Calculations on W2TiMoS8 [P3m1] (-1.6% biaxial strain in the (0001) plane) with BEEF-vdW yield an elastic strain energy of 8.005 meV/atom and a mean in-plane stress (negative in compression) of -4.002 GPa. With PET-OMat-S (machine-learned potential), we obtain for Ga5Ni2RhRu2 [R-3m] (-0.5% uniaxial deformation along [0001]) an elastic strain energy of 0.202 meV/atom and a uniaxial tensile stress (negative in compression) of -0.973 GPa.